DFT results

crystal & space group & theory & remark & formation energy [eV per atom] \\
\hline
Au$_{4}$HfMn & No. 123 & DFT (PBEsol) & - & -0.32 \\
MgSr$_{8}$ & No. 139 & DFT (PBEsol) & - & 0.02 \\
InGa3P3As & R3m & HSE06 hybrid DFT & - & -0.42 \\
Ca3RhCu & Pmmn & r2SCAN meta-GGA & - & -0.22 \\
Mo$_{2}$NbTi & No. 225 & PET-MAD-S 1.6 (machine-learned potential) & - & -0.09 \\
BiMg$_{5}$ & No. 189 & AM05 & doubtful: it includes the strain energy of another functional's geometry & -0.04 \\
AuPdPtTi & No. 119 & DFT-LDA & doubtful: it includes the strain energy of another functional's geometry & -0.67 \\
GaIn$_{3}$PSb$_{3}$ & No. 160 & DFT (PBEsol) & - & -0.08 \\
Bi$_{3}$Cl$_{4}$SbSe$_{4}$ & No. 8 & HSE06+D3(BJ) & - & -0.67 \\
As$_{2}$La$_{2}$SSc$_{4}$ & No. 8 & r2SCAN meta-GGA & - & -1.16 \\
FrRuF6 & R-3m & r²SCAN+D3(BJ) & - & -2.38 \\
wolframite-type scandium tantalate & - & BLYP & doubtful: it includes the strain energy of another functional's geometry & -3.39 \\
Ga$_{4}$S$_{3}$SeTe$_{2}$ & No. 8 & HSE06 hybrid DFT & - & -0.66 \\
SnPb5SeTe3S2 & Pm & DFT (PBEsol) & - & -0.39 \\
CuGe$_{2}$LaNi & No. 119 & DFT (PBEsol) & - & -0.66 \\
SSe$_{5}$Sn$_{2}$Zr & No. 8 & HSE06+D3(BJ) & - & -0.80 \\